Simulation summary

Compound & Space group & Theory & Average volume per atom [A^3/atom] \\
\hline
Zn$_{2}$GeSiAs$_{4}$ & P1, No. 1 & r2SCAN & 22.2 \\